Computed values

According to r²SCAN+rVV10, with HSE06's ε∞, K2TlGdI6 (No. 5) has a highest phonon frequency at Γ with the non-analytical term correction of 152 cm-1. At the r²SCAN, with PBEsol+U's ε∞ level, FeAs2S4 (No. 62) shows a highest phonon frequency at Γ with the non-analytical term correction of 395 cm-1 and a static birefringence Δn(0) of 1.98.